Calculated properties

Formula  Method  Frenkel-pair formation energy EFP [eV]
recoiling cadmium atom in +1%-strained AlP  PBEsol  4.74